Calculated properties

r2SCAN predicts that T′-phase La$_{2}$CuO$_{4}$ has a bulk modulus B of 139 GPa. As measured, La2CuO4 (Cmce) has a bulk modulus of 113 GPa (single crystal, 297 K, from measured elastic stiffnesses, parallelepiped resonance). r2SCAN+D4 gives TiS$_{5}$ (Cmcm) a magnetization M of 0.00 μB per atom.